Crystal & Space group & Functional & Remark & net magnetic moment μ [Bohr magnetons per atom] \\
\hline
AsCuGaGeP$_3$Si & P1, No. 1 & hybrid DFT (HSE06) & - & 0.00 \\
BeMgO$_4$Zn$_2$ & I$\bar{4}$2m, No. 121 & DFT (r2SCAN) & - & 0.00 \\
Cs2MgCdBr6 & Fm-3m & r²SCAN+rVV10 & - & 0.00 \\
AlTe & R3m, No. 160 & r²SCAN+rVV10 & - & 0.00 \\
Re3Al2B & P4132 & DFT (r2SCAN) & - & 0.00 \\
LiNi$_6$O$_7$ & C2/m, No. 12 & DFT (r2SCAN) & - & 0.00 \\
Nb3Cu & Pm-3n & DFT (r2SCAN) & the magnetic order is undecided & 0.13 \\
AcAlO$_3$ & Pm$\bar{3}$m, No. 221 & DFT (r2SCAN) & - & 0.00 \\